DFT results

| Crystal | System | Theory | Remark | Result |
|---|---|---|---|---|
| amorphous indium gallium zinc oxide with an atomic ratio of In:Ga:Zn = 2:1:1 | O atom (bonded to 3 In and 1 Zn; 3.10 Å from the defect) at interstitial H (charge -1; as H on metal; nearest metals Zn at 1.6 Å, In at 1.8 Å, In at 3.2 Å, In at 3.4 Å and Ga at 3.5 Å) | HSE06 on r²SCAN geometries | such values missed their lab check; a learned potential made the glass; usually not the lowest form at this charge; includes a lasting rearrangement of the glass | C_Q(¹⁷O) 1.84 MHz |
| Al in place of one Si atom 3.0 Å below the Si-terminated NiSi2(111) surface | - | RPBE on rescaled rev-vdW-DF2 geometries | the same calculation in rev-vdW-DF2 missed its lab check on pure metals | substitutional formation energy E$_{form}$ (Al supplied by solid aluminum, Si removed to solid silicon) -0.77 eV; solute segregation energy (zero at the corresponding site 4.6 Å deep, negative where this site is more stable) -0.03 eV |
| PbTiO$_{3}$ with the perovskite structure | (001) film at +1% biaxial strain, space group Amm2, pseudocubic axes a ≤ b, single domain at 0 K and fixed strain | DFT (PBEsol) | the same calculation in r2SCAN+rVV10 missed its lab check; the cell is polar, so this may be a frozen ferroelectric's response | average total (electronic + ionic) dielectric constant 201; out-of-plane static dielectric constant 172; static ε$_{r}$ (E ∥ a) 215; static dielectric constant along b 215; static k value in the c direction 172 |
| reaction Ir(acac)3* + H* → Ir(acac)2* + Hacac* on Ir(111) | Hacac: acetylacetone (enol), acac: acetylacetonate | harmonic transition-state theory on RPBE//rev-vdW-DF2 | the barrier may be far too high, as the path may not begin at the reactant's lowest pose; only an estimate, as no saddle converged | log10 of the forward reaction rate per site in s⁻¹ at unit coverages and 200 °C -7.6; log10 of the forward reaction rate per site in s⁻¹ at unit coverages and 300 °C -3.8; log10 of the forward reaction rate per site in s⁻¹ at unit coverages and 400 °C -1.2; log10(k$_{rev}$/s⁻¹) at 300 °C, per site at unit coverages -5.8 |